Within transition-state theory on r2SCAN+rVV10, the reaction [C2H3O2]* + Zr(NMe2)4 → NMe2* + [C2H3O2]Zr(NMe2)3* (Zr(NMe2)4 = tetrakis(dimethylamido)zirconium) at a full inhibitor layer of acetic acid (bound by AcOH → C2H3O2* + ½ H2; 5.6 per nm²), less one molecule per cell, on bare (100) face of TiN (1.78 nm² periodic slab, gas held at 10 Pa) (remark: not checked against measurements; from a constrained structure, not a true saddle; its electronic state is in doubt; the product can fall back, so it assumes a further step that takes 1 s; the top may be a constrained point on the way into the layer; with estimated vibrations) is found to have a log10 of net reaction events per site per second at 150 °C, disregarding competing reactions of -12.4, a log10 of net reaction events per site per second at 250 °C, disregarding competing reactions of -14.0 and a log10 of net reaction events per site per second at 350 °C, disregarding competing reactions of -15.0. The reaction O-H* + GaCl3 → O-GaCl2* + HCl at a full inhibitor layer of (dimethylamino)trimethylsilane (bound by SiMe3(NMe2) + H* → SiC3H9* + C2H7N; 2.7 per nm²), less one molecule per cell, on a-Al$_{2}$O$_{3}$ with an OH site density of 7.2 sites/nm² (1.11 nm² periodic slab, gas held at 10 Pa) was studied in transition-state theory on optB88-vdW//r2SCAN+rVV10 (remark: not checked against measurements; from a constrained structure, not a true saddle; one patch of a glass that a learned potential made; the slab has a lower form; the true top may be higher; with estimated vibrations), where its log10 of net reaction events per site per second at 150 °C, disregarding competing reactions equals -1.8, its log10 of net reaction events per site per second at 250 °C, disregarding competing reactions equals 1.0 and its log10 of net reaction events per site per second at 350 °C, disregarding competing reactions equals 2.9. Within transition-state theory on rev-vdW-DF2//r2SCAN+rVV10, the reaction O-H* + Ru(EtCp)2 → O-Ru(EtCp)* + EtCpH (Ru(EtCp)2 = bis(ethylcyclopentadienyl)ruthenium) at a full inhibitor layer of ethanol (bound by EtOH + OH* → C2H5O* + H2O; 5.9 per nm²) on a-HfO$_{2}$ with an OH site density of 6.7 sites/nm² (1.19 nm² periodic slab, gas held at 10 Pa) (remark: not checked against measurements; from a constrained structure, not a true saddle; one patch of a glass that a learned potential made; the final products' energy is unknown; with estimated vibrations) is found to have a log10 of net reaction events per site per second at 150 °C, disregarding competing reactions of -76.5, a log10 of net reaction events per site per second at 250 °C, disregarding competing reactions of -62.2 and a log10 of net reaction events per site per second at 350 °C, disregarding competing reactions of -52.5. The reaction C4H10O3P* + H2O → BuPO3H2 + OH* at a full inhibitor layer of butylphosphonic acid (bound by BuPO3H2 + OH* → PC4H10O3* + H2O; 0.7 per nm²) on methylated a-SiO$_{2}$ slab modeling SiOCH, bearing 2.8 Si-CH$_{3}$ groups and 1.4 OH groups per nm² (1.45 nm² periodic slab, gas held at 10 Pa) was studied in transition-state theory on ωB97M-V//r2SCAN+rVV10 (remark: r2SCAN+rVV10 missed its lab check on layers' densities and losses; one patch of a glass that a learned potential made; the adsorbed product is no minimum; the products lie above the transition state; the saddle covers only an earlier part of the step; the slab may have a lower form), where its log10 of net reaction events per site per second at 150 °C, disregarding competing reactions equals -2.4, its log10 of net reaction events per site per second at 250 °C, disregarding competing reactions equals -1.8, its log10 of net reaction events per site per second at 350 °C, disregarding competing reactions equals -1.4 and its log10 of net reaction events per site per second at 450 °C, disregarding competing reactions equals -1.1. The reaction Ta(NtBu)(NMe2)3 → Ta(NtBu)(NMe2)2* + NMe2* (Ta(NtBu)(NMe2)3 = (tert-butylimido)tris(dimethylamido)tantalum) at a full inhibitor layer of aniline (bound by aniline → C6H6N* + ½ H2; 2.0 per nm²) on clean tungsten (110) surface (1.48 nm² periodic slab, gas held at 10 Pa) was studied in transition-state theory on rev-vdW-DF2//r2SCAN+rVV10 (remark: not checked against measurements; the product can fall back, so it assumes a further step that takes 1 s; with estimated vibrations), where its log10 of net reaction events per site per second at 150 °C, disregarding competing reactions equals -6.2, its log10 of net reaction events per site per second at 250 °C, disregarding competing reactions equals -8.7 and its log10 of net reaction events per site per second at 350 °C, disregarding competing reactions equals -10.3. Within transition-state theory on optB88-vdW//r2SCAN+rVV10, the reaction O-[C4H12NSi]* + Hf(NMe2)4 → O-Hf(NMe2)3* + [C4H12NSi]NMe2 (Hf(NMe2)4 = tetrakis(dimethylamido)hafnium) at a full inhibitor layer of bis(dimethylamino)dimethylsilane (bound by SiMe2(NMe2)2 + H* → SiC4H12N* + C2H7N; 2.0 per nm²) on β-Si$_{3}$N$_{4}$(0001) with 6.0 OH/nm² and 6.0 NH/nm² (1.50 nm² periodic slab, gas held at 10 Pa) (remark: not checked against measurements; from a constrained structure, not a true saddle; the final products' energy is unknown; the slab has a lower form; with estimated vibrations) is found to have a log10 of net reaction events per site per second at 150 °C, disregarding competing reactions of -38.3, a log10 of net reaction events per site per second at 250 °C, disregarding competing reactions of -31.5 and a log10 of net reaction events per site per second at 350 °C, disregarding competing reactions of -26.9. Within transition-state theory on optB88-vdW//r2SCAN+rVV10, the reaction RuCp2 → Ru(C5H5)* + C5H5* (RuCp2 = bis(cyclopentadienyl)ruthenium) on Ru(0001) surface covered by a quarter monolayer of oxygen on hcp sites in a (2×2) pattern (1.01 nm² periodic slab, gas held at 10 Pa) (remark: r2SCAN+rVV10 missed its lab check on sticking probabilities; the product can fall back, so it assumes a further step that takes 1 s; the saddle covers only part of the step; with estimated vibrations) is found to have a log10 of net reaction events per site per second at 150 °C, disregarding competing reactions of 1.0, a log10 of net reaction events per site per second at 250 °C, disregarding competing reactions of -1.1, a log10 of net reaction events per site per second at 350 °C, disregarding competing reactions of -3.0 and a log10 of net reaction events per site per second at 450 °C, disregarding competing reactions of -4.4. Within transition-state theory on HSE06-D3(BJ)//r2SCAN+rVV10, the reaction O-[C4H12NSi]* + MoO2Cl2 → O-MoOCl2(O[C4H12NSi])* at a full inhibitor layer of bis(dimethylamino)dimethylsilane (bound by SiMe2(NMe2)2 + H* → SiC4H12N* + C2H7N; 2.0 per nm²) on a-TiO$_{2}$ with an OH site density of 4.1 sites/nm² (1.46 nm² periodic slab, gas held at 10 Pa) (remark: not checked against measurements; one patch of a glass that a learned potential made; the product can fall back, so it assumes a further step that takes 1 s; with estimated vibrations) is found to have a log10 of net reaction events per site per second at 250 °C, disregarding competing reactions of -3.3, a log10 of net reaction events per site per second at 400 °C, disregarding competing reactions of -5.7 and a log10 of net reaction events per site per second at 550 °C, disregarding competing reactions of -7.2.